DFT results

compound, symmetry, method, remark, bulk modulus B0 [GPa]
BaCo4O7, "P6_3/m, #176", SevenNet-0 (machine-learned potential), not the ground state, 79
Cs2RuI6, "Fm-3m, #225", MACE-MPA-0 (machine-learned potential), -, 8